Simulation summary

| Compound | System | Theory | Remark | Net s spin on the atom (in its PAW sphere) [electrons] | Net p spin on the atom (in its PAW sphere) [electrons] | Net d spin on the atom (in its PAW sphere) [electrons] |
|---|---|---|---|---|---|---|
| a-InGaZnO4 (cooling rate 270 K/ps) | In atom (neighbours O at 2.13, 2.15, 2.16, 2.18, 2.19 and 2.50 Å; nearest metal Zn at 2.98 Å; 4.76 Å from the defect) at an O vacancy (charge +1; the missing O was bonded to 1 In and 2 Zn; nearest metals Zn at 1.7 Å, In at 1.9 Å, Zn at 2.3 Å, In at 3.3 Å and Zn at 3.3 Å) | r²SCAN | a learned potential made the glass; it may ionize in a larger cell; this form is never the stable one in HSE06 | 0.005 | 0.001 | 0.001 |